Calculated properties

Compound	Symmetry	Theory	Remark	ΔE relative to Pm-3m [meV per atom]
PtPd3	I4/mmm	HISS	doubtful: it includes the strain energy of another functional's geometry	15.37
Mg3ZnO4	P4/mmm, no. 123	MS2	doubtful: it includes the strain energy of another functional's geometry	3.21
VZn3	Cmcm, no. 63	DFT (LDA)	doubtful: it includes the strain energy of another functional's geometry	125.3
D019 Ti3In	-	DFT (LDA)	doubtful: it includes the strain energy of another functional's geometry	-2.23
PdAg3	I4/mmm, no. 139	HISS	doubtful: it includes the strain energy of another functional's geometry	2.55
KTaO3	Cmmm, no. 65	WC	doubtful: it includes the strain energy of another functional's geometry	40.83